DFT results

| Formula | Case | Functional | Remark | Isotropic hyperfine constant a_iso of ¹³⁹La [MHz] | Axial component T of the ¹³⁹La A-tensor (A∥ = a_iso + 2T) [MHz] |
|---|---|---|---|---|---|
| A-type La2O3 | Hf–O defect pair (Hf_La–O_i), charge 0, spin 1/2, about Cs symmetry, nucleus: La with 7 O at 2.37 to 2.71 Å, 2.56 Å from the atom with the most spin, mean of 2 alike | HSE06 | this charge is never the stable one; the isotropic part lacks core polarization | -11.2 | 1.18 |